Calculated properties

Crystal  Symmetry  Method  Result
AgSe3  I4/mmm  r²SCAN  volume 22 Å³/atom
rhombohedral Co3CuSc2  R-3m  r²SCAN  electrons per atom (filled shells, Sc 3d) 2.0; band centre from the Fermi level (filled shells, Sc 3d) -2.24 eV; electrons per atom (filled shells, Co 3d) 7.8; band centre from the Fermi level (filled shells, Co 3d) -2.55 eV; electrons per atom (filled shells, Cu 3d) 9.7; band centre from the Fermi level (filled shells, Cu 3d) -3.64 eV
orthorhombic Lu7O12Y  I2_12_12_1  r²SCAN  elastic constant (C44) 81.3 GPa; elastic constant (C55) 81.9 GPa; elastic constant (C66) 82.5 GPa
tetragonal O6Ru2Zn  P4_2/mnm  r²SCAN  field gradient Vzz (Zn) -1.28 ×10²¹ V/m²; field gradient's asymmetry (Zn) 0.59; quadrupole coupling size (Zn) 3.78 MHz; highest NQR line (Zn) 1.07 MHz; field gradient Vzz (Ru) -2.81 ×10²¹ V/m²; field gradient's asymmetry (Ru) 0.97
orthorhombic BaCdRb2Sb2  Pmc2_1  r2SCAN+rVV10 shifted to the HSE06 gap  refractive index at 589 nm (along a) 4.22; refractive index at 589 nm (along b) 3.52; refractive index at 589 nm (along c) 3.77
ilmenite LiNbO3  -  r²SCAN  mean Bader basin volume (Li) 3.3 Å³; mean Bader basin volume (Nb) 9.2 Å³; mean Bader basin volume (O) 14.4 Å³
trigonal AgAu2CaGa2  P-3m1  r²SCAN  mean Bader basin volume (Ca) 14.0 Å³; mean Bader basin volume (Ag) 17.5 Å³; mean Bader basin volume (Au) 26.2 Å³; mean Bader basin volume (Ga) 16.9 Å³
tetragonal NbPt9Sn2  P4/mmm  r²SCAN  nearest neighbours (Nb–Pt) 2.77 Å; nearest neighbours (Pt–Pt) 2.77 Å; nearest neighbours (Pt–Sn) 2.83 Å
tetragonal OSc2Y2  P4/mmm  r²SCAN  states at the Fermi level 1.04 per eV per atom
triclinic BrCl3Fr  P1  r2SCAN+rVV10  electron density of states mass 6.1 m_e; effective density of conduction states at 300 K 3.8e+20 per cm³; distance to the next conduction band 0.03 eV; hole mass 4.2 m_e; hole density of states mass 6.3 m_e; effective density of valence states at 300 K 4e+20 per cm³
ZrRhAuZn  I-4m2  r²SCAN  resistivity times mean free path along worst axis 62.5 ×10⁻¹⁶ Ω m²
monoclinic Cl4Cs2NpO2  C2/m  r2SCAN+rVV10  magnetisation 0.046 T
Ni5MnO4(BO3)2  Pmc21  r2SCAN+U  density 5.28 g/cm³
orthorhombic Al2IrPtSn2Y3  Amm2  r²SCAN  wavelength (dip in reflectance) 440 nm; reflectance (dip in reflectance) 43 %
tetragonal La2Pd3PtSn4  P-4m2  r²SCAN  colour CIELAB (L*) 77; colour CIELAB (a*) -1; colour CIELAB (b*) 21; colour CIELAB (C*) 21
FeTaNb2Se10  Pm  r2SCAN+rVV10  sizes of spin moments (with spin-orbit coupling, Fe) 2.74 μB; sizes of spin moments (with spin-orbit coupling, Ta) 0.22 μB; net spin moment (with spin-orbit coupling) 2.44 μB per formula unit